Hf2CuAl3 (Cm), neutral v_Hf defect (site 2 of 2), 36-atom cell, μi = μi(pure element) by DFT (PBEsol) => E_f 2.73 eV
Ga2NAs (Pmn21) by PET-OMat-S (machine-learned potential) => volume 16.9 Å³ per atom
Al2CTe (R3m), neutral v_C defect, simulation box of 28 atoms by DFT (PBEsol) (remark: doubtful: the moment doesn't fit the electron count, so bands are partly filled on this k-mesh) => total magnetic moment per cell 0.656 μ_B, largest local spin magnetic moment μ_spin 0.024 μ_B
B4 magnesium oxide, (10-10)-oriented surface, slab thickness = 5.7 Å by r2SCAN meta-GGA (remark: doubtful: it includes the strain energy of another functional's geometry) => γ_surf 1.45 J/m²; vs observed: MgO (Fm-3m): mean surface energy = 1 J/m² (298 K, in vacuum or inert gas)